First-principles data

According to DFT (r2SCAN), Sr₃Cu₆P₅ in No. 59 has a resistivity × MFP, worst axis of 65.1 ×10⁻¹⁶ Ω m².
At the DFT (r2SCAN) level, BaNi₄Ga₆ in No. 187 shows a resistivity × MFP, worst axis of 28.6 ×10⁻¹⁶ Ω m².
According to DFT (r2SCAN), Sr₂IrZn₂ in No. 12 has a resistivity × MFP, worst axis of 28.2 ×10⁻¹⁶ Ω m².
According to DFT (r2SCAN), Ca2Pt7GaSi3 in I-4m2 has a resistivity × MFP, worst axis of 105 ×10⁻¹⁶ Ω m².
At the DFT (r2SCAN) level, Ta2Cr3Al in R-3m shows a resistivity × MFP, worst axis of 15.1 ×10⁻¹⁶ Ω m².
According to DFT (r2SCAN), Nb₂VSb in No. 40 has a resistivity × MFP, worst axis of 37.6 ×10⁻¹⁶ Ω m².
At the DFT (r2SCAN) level, Sr₂Ag₃InGa₄ in No. 115 shows a resistivity × MFP, worst axis of 26.2 ×10⁻¹⁶ Ω m².
According to DFT (r2SCAN), TiAl in No. 62 has a resistivity × MFP, worst axis of 37.4 ×10⁻¹⁶ Ω m².
At the DFT (r2SCAN) level, Ag₂Mg₂AsO₆ in No. 12 shows a resistivity × MFP, worst axis of 106 ×10⁻¹⁶ Ω m² and a current spin polarisation P of -54 %.
At the DFT (r2SCAN) level, V₆CN₂ in No. 136 shows a resistivity × MFP, worst axis of 11.7 ×10⁻¹⁶ Ω m² and a current spin polarisation P of -7 %.
According to DFT (r2SCAN), Cu₆Ga in No. 148 has a resistivity × MFP, worst axis of 8.18 ×10⁻¹⁶ Ω m².
According to DFT (r2SCAN), Rh₂GeSi in No. 11 has a resistivity × MFP, worst axis of 59.6 ×10⁻¹⁶ Ω m².
At the DFT (r2SCAN) level, Zr₂As₂TeSe in No. 44 shows a resistivity × MFP, worst axis of 796 ×10⁻¹⁶ Ω m².
According to DFT (r2SCAN), Mg₈RhPd₂ in No. 71 has a resistivity × MFP, worst axis of 18.5 ×10⁻¹⁶ Ω m².
At the DFT (r2SCAN) level, LaNi₃ZnAl in No. 10 shows a resistivity × MFP, worst axis of 12.3 ×10⁻¹⁶ Ω m².
At the DFT (r2SCAN) level, CrNi₂Rh in No. 123 shows a resistivity × MFP, worst axis of 7.37 ×10⁻¹⁶ Ω m² and a current spin polarisation P of 62 %.